Simulation summary

According to DFT (r2SCAN), ZnTe (F-43m) at a substitutional Br doping level of 5.6×10²⁰ cm⁻³ (Te-site dopant fraction x = 3.12%) (non-SOC calculation, ordered array of charge-neutral dopants, undoped r2SCAN+rVV10 cell parameters) (remark: not checked against measurements; the Fermi level is uncertain; the sampled k-points may miss some valleys) has an εF − εc of 0.717 eV.

According to HSE06 ΔSCF on r2SCAN+rVV10 geometries, a surface O atom (bonded to H and 3 La, and to Zr of the adsorbate; donating an H bond to N; 0.1 Å below the adsorbate-free surface's top heavy atom) beside the adsorbed product of the step O-H* + Zr(NMe2)4 → O-Zr(NMe2)3* + HNMe2 on hydroxylated hexagonal La2O3(0001), with 10.0 OH per nm² (coverage 0.83 per nm²) (remark: its lab check passed, but had no case like this; one of several forms of this termination; the surface is metastable, as it has a lower form; the substrate's O line converged slowly; the product may have lower forms; a little less sure, as it converged slowly) has an O 1s core-level shift with respect to the substrate line of 2.10 eV.

At the transition-state theory on r2SCAN+rVV10 level, a lone Ti adatom on 3% biaxially compressed Mo(110) (remark: not checked against measurements) shows a Γ_hop per path in the easiest direction at 25 °C of 3.3e+06 s⁻¹, a Γ_hop per path in the easiest direction at 100 °C of 5.3e+07 s⁻¹, a Γ_hop per path in the easiest direction at 250 °C of 1.3e+09 s⁻¹ and a Γ_hop per path in the easiest direction at 400 °C of 7.2e+09 s⁻¹.

At the HSE06 on r2SCAN+rVV10 geometries level, 2H-MoS2 (P63/mmc) with Ti on 12.5% of the Mo sites (2.3×10²¹ cm⁻³) (bulk layered crystal, periodic array of neutral dopants, at the undoped r2SCAN+rVV10 lattice, no spin-orbit coupling) (remark: not checked against measurements; its carriers are neither clearly free nor bound) shows a K electron valley energy relative to the conduction band bottom in the undoped host of 0.002 eV and a change upon doping in the energy offset of the K conduction valley from the CBM of 0.026 eV.

According to r2SCAN-D4//ωB97X-D3(BJ), the gas-phase dissociative ionization e⁻ + MgCp(NHtBu) → MgCp + NHtBu⁺ (rearranged) + 2 e⁻ (remark: not checked against measurements) has a minimum energy thermochemically required for the reaction at 0 K of 8.09 eV.

According to hybrid DFT (HSE06), a Zn-for-Ga substitution neighboring a F-for-O substitution in monoclinic gallium sesquioxide (lowest-energy configuration for each charge state) (remark: not checked against measurements) has a (+/0) level relative to the valence band maximum of 0.56 eV, a linear pressure coefficient of ε(+1/0) − E_VBM of -11 meV/GPa and a pressure coefficient of EC − ε(+1/0) of 58 meV/GPa.

At the rev-vdW-DF2 level, the band of the bend of CH bonded to two C and Ru (mixed with the C-C stretch of CH bonded to two C and Ru; the highest in wavenumber of 6 such; 2 modes per cell) at the reacting site after the step RuCp2 → C10H9Ru* + H* (RuCp2 dissociates at a C-H bond of a ring) on clean (0001) surface of ruthenium (1.0 nm² per periodic cell) (remark: such values missed their lab check in r2SCAN+rVV10; the product may have lower forms) shows a mean harmonic wavenumber weighted by IR intensity of 1397 1/cm.

According to hybrid DFT (HSE06), a vacant O site neighboring an Y-for-Hf substitution in polar orthorhombic hafnium(IV) oxide (Pca2_1) (charge +2, spin 1/2, on the O site with 3 Hf at a mean 2.10 Å, about C1 symmetry, nucleus: O with 3 Hf at 2.11 to 2.17 Å and 1 Y at 2.82 Å, 2.63 Å from the atom with the most spin) (remark: the electron may be partly the host's own) has an isotropic ¹⁷O hyperfine constant A_iso of -8.03 MHz, a ¹⁷O dipolar hyperfine coupling T (A∥ = a_iso + 2T) of -5.57 MHz, a ¹⁷O NQCC of -1.58 MHz, a quadrupolar asymmetry parameter ηQ of 0.81, a spin density integrated over the atom's Voronoi cell of 0.031 electrons and a s-projected spin magnetization within the atom's PAW sphere of 0.001 electrons.